Computed values

RPBE on rescaled rev-vdW-DF2 geometries run on As substituting for one Al atom in the top layer of Al/Co-terminated CoAl(110) (remark: the same calculation in rev-vdW-DF2 missed its lab check on pure metals) finished: substitution energy (As taken from gaseous AsH3 minus 3/2 H2, Al returned to solid Al) = -0.60 eV, segregation energy (from the like site 4.1 Å deep, negative if this site is favored) = -1.62 eV
BEEF-vdW on rescaled rev-vdW-DF2 geometries run on stepped Ru(10-15) slab with one I-for-Ru substitution in its topmost atomic plane, I moves off-site on relaxation (remark: the same calculation in rev-vdW-DF2 missed its lab check on pure metals) finished: substitution energy (I taken from gaseous HI minus ½ H2, Ru returned to solid Ru) = -1.85 eV, segregation energy (from the like site 3.9 Å deep, negative if this site is favored) = -5.45 eV
BEEF-vdW on rescaled rev-vdW-DF2 geometries run on Cu in place of one Si atom 3.3 Å below the Ni/Si-terminated NiSi(010) surface, axes b < a < c (remark: the same calculation in rev-vdW-DF2 missed its lab check on pure metals) finished: substitution energy (Cu taken from solid Cu, Si returned to solid Si) = 1.08 eV, segregation energy (from the like site 5.0 Å deep, negative if this site is favored) = -0.10 eV
r²SCAN+rVV10 on rescaled rev-vdW-DF2 geometries run on single gallium atom substituted into the copper lattice 2.1 Å beneath the (111) face (remark: the same calculation in rev-vdW-DF2 missed its lab check on pure metals) finished: substitution energy (Ga taken from gaseous GaH3 minus 3/2 H2, Cu returned to solid Cu) = -1.89 eV, segregation energy (from the like site 4.1 Å deep, negative if this site is favored) = 0.07 eV
BEEF-vdW on rescaled rev-vdW-DF2 geometries run on single Ga_Si defect 1.9 Å beneath the Si-terminated NbSi2(10-12) surface (remark: the same calculation in rev-vdW-DF2 missed its lab check on pure metals) finished: substitution energy (Ga taken from gaseous GaH3 minus 3/2 H2, Si returned to solid Si) = -0.53 eV, segregation energy (from the like site 4.1 Å deep, negative if this site is favored) = 0.20 eV
r²SCAN+rVV10 on rescaled rev-vdW-DF2 geometries run on single F_Si defect 0.4 Å beneath the Si-terminated TaSi2(10-12) surface, F moves off-site on relaxation (remark: the same calculation in rev-vdW-DF2 missed its lab check on pure metals) finished: substitution energy (F taken from gaseous HF minus ½ H2, Si returned to solid Si) = -0.94 eV, segregation energy (from the like site 4.2 Å deep, negative if this site is favored) = -3.97 eV
rev-vdW-DF2 run on B in place of one Co atom 0.1 Å below the Co/Si-terminated CoSi(100) surface (remark: this method missed its lab check on pure metals; the clean slab may be magnetic) finished: substitution energy (B taken from gaseous BH3 minus 3/2 H2, Co returned to ferromagnetic solid Co) = 0.25 eV
rev-vdW-DF2 run on substitutional I on the Ni site 4.4 Å below the Ni-terminated δ-Ni2Si(100) surface, crystal axes b, a, c in order of increasing length (remark: this method missed its lab check on pure metals; the clean slab may be magnetic; metastable, as a structure with a displaced host atom lies over 1 eV lower) finished: substitution energy (I taken from gaseous HI minus ½ H2, Ni returned to ferromagnetic solid Ni) = 5.64 eV
rev-vdW-DF2 run on single Ir-for-Ni substitution 4.2 Å under the mixed Al–Ni termination of NiAl(110) (remark: this method missed its lab check on pure metals) finished: substitution energy (Ir taken from solid Ir, Ni returned to ferromagnetic solid Ni) = -0.38 eV
r²SCAN+rVV10 on rescaled rev-vdW-DF2 geometries run on P in place of one Sc atom 0.2 Å below the Al/Sc-terminated Al3Sc(111) surface, P relaxes off the site (remark: the same calculation in rev-vdW-DF2 missed its lab check on pure metals) finished: substitution energy (P taken from gaseous PH3 minus 3/2 H2, Sc returned to solid Sc) = 1.82 eV, segregation energy (from the like site 4.9 Å deep, negative if this site is favored) = -1.08 eV
RPBE on rescaled rev-vdW-DF2 geometries run on Mo in place of one Ir atom 2.3 Å below the Al/Ir-terminated IrAl(110) surface (remark: the same calculation in rev-vdW-DF2 missed its lab check on pure metals) finished: substitution energy (Mo taken from solid Mo, Ir returned to solid Ir) = 2.34 eV, segregation energy (from the like site 4.4 Å deep, negative if this site is favored) = 0.20 eV
r²SCAN+rVV10 on rescaled rev-vdW-DF2 geometries run on germanium replacing one host atom in the outermost plane of the tungsten (110) surface (remark: the same calculation in rev-vdW-DF2 missed its lab check on pure metals) finished: substitution energy (Ge taken from solid Ge, W returned to solid W) = -1.19 eV, segregation energy (from the like site 4.4 Å deep, negative if this site is favored) = -2.36 eV
BEEF-vdW on rescaled rev-vdW-DF2 geometries run on chlorine replacing one silicon atom 4.6 Å beneath the C54-phase TiSi2(131) surface terminated by silicon and titanium, crystal axes a, b, c in order of increasing length (remark: the same calculation in rev-vdW-DF2 missed its lab check on pure metals) finished: substitution energy (Cl taken from gaseous HCl minus ½ H2, Si returned to solid Si) = 2.00 eV
r²SCAN+rVV10 on rescaled rev-vdW-DF2 geometries run on W in place of one Si atom in the top plane of the Si-terminated IrSi(011) surface, axes b < a < c (remark: the same calculation in rev-vdW-DF2 missed its lab check on pure metals) finished: substitution energy (W taken from solid W, Si returned to solid Si) = 3.21 eV
rev-vdW-DF2 run on Mo_Al defect in the topmost plane of the Al-terminated (110) surface of Al3Ta (remark: this method missed its lab check on pure metals) finished: substitution energy (Mo taken from solid Mo, Al returned to solid Al) = 2.16 eV, segregation energy (from the like site 5.3 Å deep, negative if this site is favored) = 0.54 eV
r²SCAN+rVV10 on rescaled rev-vdW-DF2 geometries run on Cu in place of one Mo atom 2.4 Å below the Si-terminated Mo3Si(110) surface (remark: the same calculation in rev-vdW-DF2 missed its lab check on pure metals) finished: substitution energy (Cu taken from solid Cu, Mo returned to solid Mo) = 1.43 eV, segregation energy (from the like site 4.1 Å deep, negative if this site is favored) = -0.43 eV
RPBE on rescaled rev-vdW-DF2 geometries run on C in place of one Si atom 2.6 Å below the Si-terminated MnP-type RhSi(011) surface, axes b < a < c (remark: the same calculation in rev-vdW-DF2 missed its lab check on pure metals) finished: substitution energy (C taken from gaseous CH4 minus 2 H2, Si returned to solid Si) = 4.91 eV, segregation energy (from the like site 4.2 Å deep, negative if this site is favored) = -0.40 eV
BEEF-vdW on rescaled rev-vdW-DF2 geometries run on Ti in place of one Pd atom in the top plane of the Pd(100) surface (remark: the same calculation in rev-vdW-DF2 missed its lab check on pure metals) finished: substitution energy (Ti taken from solid Ti, Pd returned to solid Pd) = -2.41 eV, segregation energy (from the like site 3.9 Å deep, negative if this site is favored) = 0.75 eV
rev-vdW-DF2 run on single tin atom substituted into the iridium lattice 4.4 Å beneath the (111) face (remark: this method missed its lab check on pure metals) finished: substitution energy (Sn taken from solid α-Sn, Ir returned to solid Ir) = 0.78 eV
RPBE on rescaled rev-vdW-DF2 geometries run on B in place of one Si atom 4.5 Å below the Si-terminated hexagonal MoSi2(10-11) surface (remark: the same calculation in rev-vdW-DF2 missed its lab check on pure metals) finished: substitution energy (B taken from gaseous BH3 minus 3/2 H2, Si returned to solid Si) = 0.62 eV
rev-vdW-DF2 run on single boron atom substituted into the molybdenum lattice 4.6 Å beneath the (100) face (remark: this method missed its lab check on pure metals) finished: substitution energy (B taken from gaseous BH3 minus 3/2 H2, Mo returned to solid Mo) = 1.21 eV
rev-vdW-DF2 run on Si_Al defect 4.3 Å beneath the Al/Rh-terminated (110) surface of RhAl (remark: this method missed its lab check on pure metals) finished: substitution energy (Si taken from solid Si, Al returned to solid Al) = 0.75 eV
BEEF-vdW on rescaled rev-vdW-DF2 geometries run on Zn in place of one Ti atom 1.3 Å below the Al-terminated γ-TiAl(110) surface, indices of the four-atom cell (remark: the same calculation in rev-vdW-DF2 missed its lab check on pure metals) finished: substitution energy (Zn taken from solid Zn, Ti returned to solid Ti) = 0.34 eV, segregation energy (from the like site 4.2 Å deep, negative if this site is favored) = -0.07 eV
BEEF-vdW on rescaled rev-vdW-DF2 geometries run on single B-for-Pt substitution 1.0 Å under the terminating Si plane of PtSi(011), crystal axes b, a, c in order of increasing length (remark: the same calculation in rev-vdW-DF2 missed its lab check on pure metals; a host atom moved far off its site) finished: substitution energy (B taken from gaseous BH3 minus 3/2 H2, Pt returned to solid Pt) = 1.43 eV, segregation energy (from the like site 4.0 Å deep, negative if this site is favored) = -0.12 eV
r²SCAN+rVV10 on rescaled rev-vdW-DF2 geometries run on F in place of one Sc atom 4.8 Å below the Sc-terminated ScSi(010) surface, axes c < a < b, F relaxes off the site (remark: the same calculation in rev-vdW-DF2 missed its lab check on pure metals) finished: substitution energy (F taken from gaseous HF minus ½ H2, Sc returned to solid Sc) = 2.34 eV
r²SCAN+rVV10 on rescaled rev-vdW-DF2 geometries run on Ni in place of one Si atom 4.4 Å below the Si-terminated tetragonal WSi2(112) surface (remark: the same calculation in rev-vdW-DF2 missed its lab check on pure metals) finished: substitution energy (Ni taken from ferromagnetic solid Ni, Si returned to solid Si) = 1.57 eV
BEEF-vdW on rescaled rev-vdW-DF2 geometries run on CuAl2(001) (θ phase, Al termination) with Ta on one top-plane Al site (remark: the same calculation in rev-vdW-DF2 missed its lab check on pure metals) finished: substitution energy (Ta taken from solid Ta, Al returned to solid Al) = 1.07 eV, segregation energy (from the like site 4.7 Å deep, negative if this site is favored) = 0.66 eV
RPBE on rescaled rev-vdW-DF2 geometries run on single indium atom substituted into the rhodium lattice 2.2 Å beneath the (111) face (remark: the same calculation in rev-vdW-DF2 missed its lab check on pure metals) finished: substitution energy (In taken from gaseous InH3 minus 3/2 H2, Rh returned to solid Rh) = -1.98 eV, segregation energy (from the like site 4.3 Å deep, negative if this site is favored) = -0.22 eV
BEEF-vdW on rescaled rev-vdW-DF2 geometries run on single carbon atom substituted into the niobium lattice 2.2 Å beneath the (110) face, C moves off-site on relaxation (remark: the same calculation in rev-vdW-DF2 missed its lab check on pure metals; metastable, as a structure with a displaced host atom lies over 1 eV lower) finished: substitution energy (C taken from gaseous CH4 minus 2 H2, Nb returned to solid Nb) = 3.16 eV, segregation energy (from the like site 4.6 Å deep, negative if this site is favored) = 0.03 eV
BEEF-vdW on rescaled rev-vdW-DF2 geometries run on chlorine incorporated substitutionally at one lattice site 5.2 Å into ferromagnetic nickel from its (100) surface (remark: the same calculation in rev-vdW-DF2 missed its lab check on pure metals) finished: substitution energy (Cl taken from gaseous HCl minus ½ H2, Ni returned to ferromagnetic solid Ni) = 3.04 eV
r²SCAN+rVV10 on rescaled rev-vdW-DF2 geometries run on substitutional Cl at a top-layer Al site of the Al-terminated RuAl(100) surface (remark: the same calculation in rev-vdW-DF2 missed its lab check on pure metals; metastable, as the impurity lies over 1 eV lower away from the site) finished: substitution energy (Cl taken from gaseous HCl minus ½ H2, Al returned to solid Al) = 2.41 eV, segregation energy (from the like site 5.8 Å deep, negative if this site is favored) = -2.85 eV
RPBE on r²SCAN geometries run on substitutional Ag on the Ta site in amorphous Ta50Si20N30, average over sites (remark: not checked against measurements; a learned potential made the glass) finished: substitution energy (against bulk Ag and bulk Ta) = 2.12 eV